DFT results

| Formula | Symmetry | Theory | Elastic stiffness constant C<sub>44</sub> [GPa] |
|---|---|---|---|
| Zr2Co2BiSb | R3m | PET-OMat-S (machine-learned potential) | 86.95 |